Task: estimate the RPBE//rev-vdW-DF2 result for Mo(NH3)P(PF3)2 adsorbed on Mo/N-terminated β-Mo2N(001) (remark: the same calculation in rev-vdW-DF2 missed its lab check).
Answer: formation energy w.r.t. Mo(s) + HF(g) + PH₃(g) + NH₃(g) + H₂(g) -5.05 eV